Calculated properties

With DFT-r2SCAN, we obtain for Cu₅Pd₅La₂ (space group Pmmm, No. 47) a shear modulus G of 47 GPa and a Young's modulus of 125 GPa. Calculations on Sc₄O(102) surface (space group P2/m, No. 10) with DFT-r2SCAN yield a r2SCAN molecular adsorption energy of H₂ of -0.05 eV. With DFT-r2SCAN, we obtain for Cu3VSe4 (space group P-43m) a cell volume per atom of 21.7 Å³/atom. Calculations on silicon in an interstitial position in Fe₂RbP₂ (space group I4/mmm, No. 139) with DFT-r2SCAN yield a relaxation volume of one Si interstitial of 26.7 Å^3 and a difference in total cell magnetic moment (with minus without one interstitial Si atom) of 0.00 μB. Calculations on WHg₃Cu₈Si₄Te₈Se₈ (space group P1, No. 1) with r2SCANh yield a D_calc of 6.37 g/cm3 and an energy above the convex hull of competing phases of 142 meV/atom. With DFT-r2SCAN, we obtain for the (01-18) surface of Sc4AsS3 (space group R-3m) a r2SCAN molecular adsorption energy of H₂ of -0.15 eV. With r2SCAN, against HSE06's band edges, we obtain for Pd on Si's site in 2H-SiC (space group P63mc) an E_C − E_D of 2.12 eV, an acceptor level position above E_v of 1.71 eV and a depth of the defect's deepest level from the nearer band edge of 1.45 eV. With DFT-r2SCAN, we obtain for Hf₄C₃ (space group C2/c, No. 15) a shear modulus G of 145 GPa and a Young's modulus of 348 GPa.